DFT results

Cu$_{2}$CaGeSi (space group No. 107) was studied in BLYP, where its enthalpy of formation equals -0.35 eV per atom.
Zr$_{2}$SSe$_{2}$Te (space group No. 6) (uniaxial strain ε = +1.6% along [001]) was studied in HSE06+D3(BJ), where its volume per atom equals 24.9 Å3/atom.
RbAgBr$_{2}$ (rubidium silver bromide) (space group No. 166) was studied in DFT (PBEsol) (remark: without LO-TO splitting), where its maximum zone-center phonon frequency (no LO-TO splitting) equals 120 cm⁻¹.
MoS3 (space group Imma) (+2% biaxial strain in the (001) plane, other dimensions held) was studied in DFT (r2SCAN) (remark: without LO-TO splitting), where its maximum zone-center phonon frequency (no LO-TO splitting) equals 441 cm⁻¹.